Calculated properties

We ran HSE06 on r²SCAN geometries on an O atom (bonded to 1 In and 2 Ga; 3.66 Å from the defect) at an O vacancy (charge +2; the missing O was bonded to 3 Ga; nearest metals Ga at 1.8 Å, Ga at 2.1 Å, Ga at 2.8 Å, In at 3.1 Å and Ga at 3.5 Å) in amorphous indium-gallium oxide (1:2 In:Ga) (remark: such values missed their lab check; a learned potential made the glass) and found that its quadrupole coupling C_Q of ¹⁷O is -3.77 MHz. When an O atom (bonded to 1 In and 2 Ga at 1.83 to 2.18 Å) in amorphous indium-gallium oxide (1:5 In:Ga) (defect-free, quenched sample 3) is calculated with LAK on r²SCAN geometries (remark: such values missed their lab check; a learned potential made the glass), the quadrupole coupling C_Q of ¹⁷O is 5.58 MHz.